compound  symmetry  theory  result
BaHg4F12  Im-3m, #229  r2SCAN  unscreened Drude plasma frequency ħω_p 2.64 eV; lowest bulk plasmon energy 1.80 eV; spectral width of the transmission window above the plasmon 2.91 eV; total solar absorptance of an opaque surface 56 %; T_lum (film thickness 10 nm) 96 %; mean imaginary part of the interband dielectric function from 800 to 2500 nm 1.3
NaBa3US6  R-3c, #167  r2SCAN+rVV10  DOS-weighted average of E − E_VBM over occupied S 3p states -1.87 eV